First-principles data

Formula	Functional	Remark	Result
Ni2Ge on an InGaAs2(110) substrate	r²SCAN	-	interface energy 1.00 J/m2
Ba(110) on B-ended ZrB2(0001) (aluminium diboride structure)	r²SCAN+rVV10	-	reversible work per unit area to separate the interface into two free surfaces 3.21 J/m2; effective work of adhesion min(W_sep, 2γ_metal) 0.80 J/m2; contact angle 0 degrees; interfacial distance 2.32 Å
MgSSe (Se fraction 0.9375)/CdS heterojunction, strained to InP (001)	HSE06 with spin–orbit coupling	-	CBO (CdS − MgS0.0625Se0.9375) -1.220 eV; VBO (MgS0.0625Se0.9375 − CdS) -0.232 eV; calculated bandgap of MgS0.0625Se0.9375 3.544 eV; calculated bandgap of CdS 2.092 eV
SbI3/SnS vdW heterojunction	r²SCAN+rVV10 with HSE06 band edges	this method failed a lab check: barrier for holes	VBO (SnS − SbI3) 1.313 eV
Sn(100) on ZrO2(100) (polar orthorhombic hafnia structure)	r²SCAN+rVV10	-	interfacial distance 2.19 Å
Ti3Sn on a SiO2 substrate	r²SCAN	a learned potential made the glass	EWF 4.098 eV; vacuum work function of the separated metal slab 4.007 eV; unrelaxed work of separation 0.911 J/m2
interface between AgMg(110) and MgF2(100)	r²SCAN+rVV10	-	interfacial distance 2.19 Å
Al0.75Ga0.25As0.75Sb0.25/Ge heterojunction, strained to Ge (110)	HSE06 with spin–orbit coupling	this method failed a lab check: barrier for electrons	CBO (Ge − Al0.75Ga0.25As0.75Sb0.25) 0.069 eV